First-principles data

Crystal & Symmetry & System & Method & Work of adhesion to Li(110) by r2SCAN [J/m²] & Wetting ratio with Li(110) by r2SCAN & Energy of the interface with Li(110) by r2SCAN [J/m²] \\
\hline
zabuyelite (Li$_2$CO$_3$) & C2/c, No. 15 & partner: Li(110) & r2SCAN & 0.20 & 0.19 & 0.57 \\